First-principles data

Calculations on TaGaSeCl4 in C2 with r2SCAN+rVV10 (remark: without LO-TO splitting) yield a highest-frequency Γ mode without LO–TO splitting of 363 cm⁻¹.

Calculations on Ba4As5P7 in P1 with PET-MAD-S 1.6 (machine-learned potential) yield an atomic volume of 26.9 Å³ per atom.

Calculations on ZnV2Ga4 in I4/mmm (in the MgV2Ga4 lattice) with r²SCAN yield a DOS near E_F (about ±0.2 eV) of 0.414 states/eV per atom.

With PBEsol, we obtain for IrNiGeSi in Pmc21 a Debye temperature from elastic constants of 375.3 K.

Calculations on Ru3ZrSi2 in P-3m1 with MS2 yield a DOS near E_F (about ±0.4 eV) of 0.153 states/eV per atom.

Calculations on Mg2PbSnSe4 in P2/m with PET-MAD-S 1.6 (machine-learned potential) (remark: without LO-TO splitting) yield a highest-frequency Γ mode without LO–TO splitting of 231 cm⁻¹.

With r²SCAN, we obtain for Sn2SSe3 in P-1 (remark: doubtful) an orientationally averaged effective hole mass (harmonic average) of 1.152 m_e.

With r²SCAN, we obtain for Hf4S2Se5Te in P3m1 (remark: doubtful: it includes the strain energy of another functional's geometry) an enthalpy of formation of -1.55 eV atom⁻¹.

Calculations on Cd4Zn2STe5 in P3m1 with r²SCAN yield a conduction-band effective mass of 0.13 m_e.

With r²SCAN, we obtain for A15 Nb3Ir (-0.5% biaxial strain parallel to (001)) a volumetric mass density of 11.53 g/cm^3, an avg. NN distance r_NN of 2.642 Å, a minimum distance from Nb to its nearest neighbors of 2.562 Å, a longest Nb–neighbour distance in the first coordination sphere of 3.154 Å and an ε_zz (z normal to the (001) plane) of 0.277 %. In experiments on unstrained Nb3Ir (Pm-3n), the density is 11.52 g/cm³.

Calculations on Ga2AlPSb2 in I-4m2 (in the Ga2AlAsSb2 lattice) with PBEsol (remark: without LO-TO splitting) yield a highest-frequency Γ mode without LO–TO splitting of 269 cm⁻¹.

With LDA, we obtain for TaCo2Al3 in P4/mmm an atomic volume of 12.6 Å³ per atom.